Calculated properties

1. (100)-oriented intermetallic Ca2AgIn surface (space group Pmma): r2SCAN meta-GGA E_ads of H2O (r2SCAN) -0.84 eV, E_ads of NH3 (r2SCAN) -0.85 eV, r2SCAN adsorption energy difference (H2O minus NH3) 0.013 eV
2. iron cobalt germanide Fe3Co4Ge2 (space group P-3m1), (01-13) facet: r2SCAN meta-GGA E_ads of H2O (r2SCAN) -0.49 eV, E_ads of NH3 (r2SCAN) -0.90 eV, r2SCAN adsorption energy difference (H2O minus NH3) 0.414 eV
3. (131)-oriented intermetallic FeCo5 surface (space group Cmmm): r2SCAN meta-GGA E_ads of H2O (r2SCAN) -0.52 eV
4. thulium nickel arsenide Tm2Ni12As7 (space group P-6), (10-10) facet: r2SCAN meta-GGA E_ads of H2O (r2SCAN) -1.12 eV, E_ads of NH3 (r2SCAN) -1.27 eV, r2SCAN adsorption energy difference (H2O minus NH3) 0.151 eV
5. Pt2Cu2Be (space group I4/mmm), (110) surface, slab: large: r2SCAN meta-GGA E_ads of H2O (r2SCAN) -0.49 eV, E_ads of NH3 (r2SCAN) -0.80 eV, r2SCAN adsorption energy difference (H2O minus NH3) 0.31 eV
6. intermetallic TaRh2 (space group Pnma): r2SCAN meta-GGA E_ads of H2O (r2SCAN) -1.13 eV, E_ads of NH3 (r2SCAN) -1.56 eV, r2SCAN adsorption energy difference (H2O minus NH3) 0.427 eV
7. (111)-oriented L12 TiCo3 surface: r2SCAN meta-GGA E_ads of H2O (r2SCAN) -0.98 eV, E_ads of NH3 (r2SCAN) -1.29 eV, r2SCAN adsorption energy difference (H2O minus NH3) 0.306 eV
8. Mg2Ag5Sn (space group Pbam): r2SCAN meta-GGA E_ads of H2O (r2SCAN) -0.72 eV, E_ads of NH3 (r2SCAN) -0.93 eV, r2SCAN adsorption energy difference (H2O minus NH3) 0.206 eV